{"formula": "1,3-CHD* → cyclo[CH2CHCHCHCHCH]* + H* on the W(110) surface", "case": "chd: 1,3-cyclohexadiene", "xc": "harmonic transition-state theory on r2SCAN+rVV10//rev-vdW-DF2", "remark": "the same calculation in rev-vdW-DF2 missed its lab check on barriers", "log10 of the forward rate constant in s⁻¹ (200 °C)": 11.3, "log10 of the forward rate constant in s⁻¹ (300 °C)": 11.7, "log10 of the forward rate constant in s⁻¹ (400 °C)": 12.0, "log10 of the backward rate constant in s⁻¹ (300 °C, per site at unit coverages)": 3.9, "log10 of the reaction probability per collision from the gas (300 °C)": 0.0}
{"formula": "reaction of adsorbed AlI with adsorbed H to give adsorbed Al and adsorbed HI on the Al/Ir-terminated (110) surface of IrAl", "xc": "optB88-vdW//rev-vdW-DF2", "remark": "the same calculation in rev-vdW-DF2 missed its lab check; probably too high; only an estimate, as no saddle converged", "activation barrier from the separately adsorbed reactants [eV]": 2.51}
{"formula": "Ba5Ga5Pb", "sg": "P-6m2", "case": "r2SCAN structure", "xc": "r2SCAN + spin-orbit coupling + Boltzmann transport with a constant relaxation time", "remark": "the same calculation in r2SCAN missed its lab check on Hall coefficients for a constant mean free path; may not be converged", "ordinary weak-field Hall coefficient at 295 K (negative if electron-like) (field along a) [×10⁻¹⁰ m³/C]": 8.71, "ordinary weak-field Hall coefficient at 295 K (negative if electron-like) (field along c) [×10⁻¹⁰ m³/C]": -10.6, "ordinary weak-field Hall coefficient at 295 K (negative if electron-like) (averaged over directions) [×10⁻¹⁰ m³/C]": 2.26}
{"formula": "Al(CH3)2F/Mo(110) adsorption system", "xc": "r2SCAN+rVV10//rev-vdW-DF2", "remark": "the same calculation in rev-vdW-DF2 missed its lab check on binding energies; a pose with a barely broken bond is lower; some starts fell apart, so it may be short-lived", "harmonic free energy of adsorption at 10 Pa (200 °C) [eV]": -0.70, "harmonic free energy of adsorption at 10 Pa (300 °C) [eV]": -0.42, "harmonic free energy of adsorption at 10 Pa (400 °C) [eV]": -0.15}